Simulation summary

cubic perovskite NpBaO₃ by PBEsol+U (remark: doubtful) -> bulk modulus K 118 GPa
Ti5Ir (space group P4/mmm) by PBEsol -> bulk modulus K 142 GPa
Fe₂Ba₂OSe₂F₂ (space group I4/mmm) by r2SCAN -> bulk modulus K 71 GPa
ZnCdK₂F₆ (space group Fm3̄m), on the lattice of Rb2CdZnF6 by PET-MAD-S 1.6 (machine-learned potential) -> bulk modulus K 63 GPa
ScRhGa (space group Pnma) by MACE-MPA-0 (machine-learned potential) -> bulk modulus K 112 GPa
AuFe₄GeC₂ (space group P6̄m2) by SevenNet-0 (machine-learned potential) -> bulk modulus K 191 GPa
HfPt₆Ge₄ (space group P6̄m2) by r2SCAN -> bulk modulus K 170 GPa
InKSe₂ (space group R3̄m) by HSE06 -> bulk modulus K 40 GPa
SrPbF6 (space group R-3) by PET-MAD-S 1.6 (machine-learned potential) -> bulk modulus K 49 GPa
PbGeSeO6 (space group P312) by MACE-MPA-0 (machine-learned potential) -> bulk modulus K 102 GPa
Rh₈HfCa₃ (space group P3m1) by MACE-MPA-0 (machine-learned potential) -> bulk modulus K 126 GPa
FeNaRb₂Br₆ (space group Fm3̄m) by PET-OMat-S (machine-learned potential) (remark: not the ground state) -> bulk modulus K 17 GPa
CoCrMn₁₄ (space group P4/mmm) by MEAM (force field) -> bulk modulus K 142 GPa
In2Al3As4Sb (space group Imm2) by PET-OMat-S (machine-learned potential) -> bulk modulus K 55 GPa
Au₅Co₂Si (space group Pbam) by PET-OMat-S (machine-learned potential) -> bulk modulus K 132 GPa
PtCo₃Y₄ (space group P4/mmm) by MACE-MPA-0 (machine-learned potential) -> bulk modulus K 94 GPa